DFT results

The N_O-V_O associate in baddeleyite-type HfO2 (charge +3, at a 3-fold site of O, C1 symmetry, atom: the defect's N, with 1 O and 3 Hf as neighbours) was studied in PBEsol at r²SCAN's lattice, where its single-atom (Einstein) wavenumber (stiffest axis, with all other atoms held) equals 650 cm-1.
Within r2SCAN, the C_Si-Zn_Si associate in Si (charge -2, C3v symmetry, atom: the defect's C, with 3 Si and 1 Zn as neighbours) is found to have a single-atom (Einstein) wavenumber (stiffest axis, with all other atoms held) of 630 cm-1, a single-atom (Einstein) wavenumber (middle axis, with all other atoms held) of 624 cm-1 and a single-atom (Einstein) wavenumber (softest axis, with all other atoms held) of 464 cm-1.
The C_Si-V_N associate in β-Si3N4 (P63/m, no. 176) (charge -2, C1 symmetry, atom: the defect's C, with 2 N and 1 Si as neighbours) was studied in PBEsol at r²SCAN's lattice (remark: further local modes may be missing), where its single-atom (Einstein) wavenumber (stiffest axis, with all other atoms held) equals 869 cm-1.
The H_i-H_i associate in 4H-SiC (P63mc, no. 186) (4H polytype, charge 0, C3v symmetry, atom: one of the defect's two H, with 1 H as neighbours) was studied in r2SCAN, where its single-atom (Einstein) wavenumber (stiffest axis, with all other atoms held) equals 3003 cm-1, its single-atom (Einstein) wavenumber (middle axis, with all other atoms held) equals 714 cm-1 and its single-atom (Einstein) wavenumber (softest axis, with all other atoms held) equals 702 cm-1.